Calculated properties

bare Co(0001) surface, ordered monolayer of the phosphonic acid C18H39O3P (R-PO(OH)2 → RPO3* + H2, R = octadecyl), 3.17 molecules per nm², 1 per cell; rev-vdW-DF2 (remark: not checked against measurements; uncertain by about 0.2 μB); change in the ferromagnetic slab's spin moment on coating: 0.3 μB per molecule